[transition-state theory on r2SCAN+rVV10] amorphous TiO2, one H2O molecule, at one cell's bottleneck, in a ring of 7 Ti and 7 O atoms, centred 1.6 Å from the nearest atom of the undisturbed glass, closest contact H to O 1.48 Å (remark: not checked against measurements; a learned potential made the glass; bonds of the glass change; may hold only below about 10^1 Pa; for the intact gas, which may also react with the glass; a lower path may be missing; uncertain by an order of magnitude or more; a real film may be far more permeable): log₁₀ gas permeability in mol·m/(m²·s·Pa), that cell, dilute limit, 25 °C = -43.4
[transition-state theory on r2SCAN+rVV10] SiO2 glass of ordinary density modelled by the bond-switching method, one HCl molecule, at one cell's bottleneck, in a ring of 7 Si and 7 O atoms, centred 2.36 Å from the nearest atom of the undisturbed glass, closest contact H to O 1.47 Å (remark: not checked against measurements; the glass is a bond-switching model; uncertain by an order of magnitude or more; a real film may be far more permeable): log₁₀ gas permeability in mol·m/(m²·s·Pa), that cell, dilute limit, 200 °C = -26.6, log₁₀ gas permeability in mol·m/(m²·s·Pa), that cell, dilute limit, 400 °C = -23.3, log₁₀ gas permeability in mol·m/(m²·s·Pa), that cell, dilute limit, 900 °C = -19.9
[transition-state theory on r2SCAN+rVV10] MgSiO3 in the amorphous state, one Kr atom, at one cell's bottleneck, in a ring of 3 Mg, 6 Si and 9 O atoms, centred 1.11 Å from the nearest atom of the undisturbed glass, closest contact Kr to O 2.61 Å (remark: not checked against measurements; a learned potential made the glass; bonds of the glass change; a lower path may be missing; uncertain by an order of magnitude or more; a real film may be far more permeable): log₁₀ gas permeability in mol·m/(m²·s·Pa), that cell, dilute limit, 25 °C = -87.2, log₁₀ gas permeability in mol·m/(m²·s·Pa), that cell, dilute limit, 200 °C = -60.3, log₁₀ gas permeability in mol·m/(m²·s·Pa), that cell, dilute limit, 400 °C = -46.7, log₁₀ gas permeability in mol·m/(m²·s·Pa), that cell, dilute limit, 900 °C = -32.8
[transition-state theory on r2SCAN+rVV10] Hf2Si2O5N2 in the amorphous state, one H2O molecule, at one cell's bottleneck, in a ring of 3 Hf, 2 Si, 1 N and 4 O atoms, centred 1.84 Å from the nearest atom of the undisturbed glass, closest contact H to O 1.45 Å (remark: not checked against measurements; a learned potential made the glass; may hold only below about 10^-5 Pa; for the intact gas, which may also react with the glass; uncertain by an order of magnitude or more; a real film may be far more permeable): log₁₀ gas permeability in mol·m/(m²·s·Pa), that cell, dilute limit, 25 °C = -41.5
[transition-state theory on r2SCAN+rVV10] GeS2 in the amorphous state, one NH3 molecule, at one cell's bottleneck, in a ring of 9 Ge and 9 S atoms, centred 2.21 Å from the nearest atom of the undisturbed glass, closest contact N to Ge 2.17 Å (remark: not checked against measurements; a learned potential made the glass; may hold only below about 10^-7 Pa; a lower path may be missing; the top is approximate, as no saddle converged; uncertain by an order of magnitude or more; a real film may be far more permeable): log₁₀ gas permeability in mol·m/(m²·s·Pa), that cell, dilute limit, 25 °C = -14.1
[transition-state theory on r2SCAN+rVV10] hydrogen-free a-SiOC containing 9 at.% carbon (Si42C10O64 cell), one NO molecule, at one cell's bottleneck, in a ring of 8 Si, 1 C and 7 O atoms, centred 2.29 Å from the nearest atom of the undisturbed glass, closest contact O to O 2.50 Å (remark: not checked against measurements; the glass is a bond-switching model; the search can miss sites where the gas takes an electron or reacts; the barrier is only a lower bound for its path; uncertain by an order of magnitude or more; a real film may be far more permeable): log₁₀ gas permeability in mol·m/(m²·s·Pa), that cell, dilute limit, 25 °C = -23.5, log₁₀ gas permeability in mol·m/(m²·s·Pa), that cell, dilute limit, 200 °C = -20.5, log₁₀ gas permeability in mol·m/(m²·s·Pa), that cell, dilute limit, 400 °C = -18.9, log₁₀ gas permeability in mol·m/(m²·s·Pa), that cell, dilute limit, 900 °C = -17.2
[transition-state theory on r2SCAN on r2SCAN+rVV10 geometries] amorphous MgAl2O4, one Ar atom (remark: not checked against measurements; a learned potential made the glass; uncertain by an order of magnitude or more; a real film may be far more permeable; in some cells a lower path may be missing): log₁₀[P/(mol m⁻¹ s⁻¹ Pa⁻¹)] for the dilute gas at 25 °C, 5-cell median = -94.3, log₁₀[P/(mol m⁻¹ s⁻¹ Pa⁻¹)] for the dilute gas at 200 °C, 5-cell median = -64.6, log₁₀[P/(mol m⁻¹ s⁻¹ Pa⁻¹)] for the dilute gas at 400 °C, 5-cell median = -49.6
[transition-state theory on r2SCAN+rVV10] Zr2Al2O7 in the amorphous state, one triplet O2 molecule, at one cell's bottleneck, centred 1.18 Å from the nearest atom of the undisturbed glass, closest contact O to Al 1.89 Å (remark: not checked against measurements; a learned potential made the glass; bonds of the glass change; the search can miss sites where the gas takes an electron or reacts; for the intact gas, which may also react with the glass; the gas is partly an ion, which semilocal DFT favours; some of the gas's spin passes to the glass; a lower path may be missing; uncertain by an order of magnitude or more; a real film may be far more permeable): log₁₀ gas permeability in mol·m/(m²·s·Pa), that cell, dilute limit, 25 °C = -101.7, log₁₀ gas permeability in mol·m/(m²·s·Pa), that cell, dilute limit, 200 °C = -70.1, log₁₀ gas permeability in mol·m/(m²·s·Pa), that cell, dilute limit, 400 °C = -54.1